DFT results

[r²SCAN+U shifted to the HSE06 gap] Fe₃(BO₃)₂ (Pnnm, orthorhombic): n (E ∥ a, λ = 589 nm) = 1.90, refractive index nb at 589 nm = 1.87, n (E ∥ c, λ = 589 nm) = 1.88
[DFT-r2SCAN] Y₅Ga₂Sn₂ (Cmce, orthorhombic): ρλ figure of merit along the worst transport axis = 45.3 ×10⁻¹⁶ Ω m²
[DFT-r2SCAN] B2 YbMg: reflectance dip wavelength = 400 nm, minimum reflectance of the dip = 46 %
[r²SCAN+rVV10] Sr7SnP6 (Ibam): first-neighbor distance r(Sn–P) = 2.51 Å, first-neighbor distance r(Sr–P) = 2.94 Å